Calculated properties

## In2Ga5PAs6 (#160), neutral native arsenic interstitial, 42 atoms/cell
r²SCAN results
greatest distance moved by any host atom: 1.330 angstrom

## InGa2Al3Sb6 (#8), neutral hydrogen interstitial, 36 atoms/cell
r²SCAN results
greatest distance moved by any host atom: 0.478 angstrom

## Ag5InF8 (I-4), neutral F interstitial, 28-atom cell
r²SCAN results
greatest distance moved by any host atom: 1.131 angstrom

## Ni2H (#164), neutral carbon interstitial, 27 atoms/cell
r²SCAN results
greatest distance moved by any host atom: 0.336 angstrom